one N atom replacing one O atom in a-InGaZnO4 at a reduced density of 4.75 g/cm³, O site originally coordinated by Ga (1.82 Å) and two In (2.06 and 2.11 Å) / DD-PBE0 (remark: a learned potential made the glass; not checked against measurements, and a related check on crystals missed; a single hole may be bound too weakly; one site in one model) / correlation energy U: 0.79 eV
a C dangling bond (backed by three C, a C on a Si site of the top layer) near the interface of SiO2 on the polar faces of 4H-SiC (model 4), 1.1 Å into the 4H-SiC from interface 1, the Si face, (0001), of 4H-SiC against SiO2 / HISS (remark: one site in one model; the same calculation in HSE06 failed its lab check) / effective correlation energy U (negative for negative-U behavior), charge state 0: 2.29 eV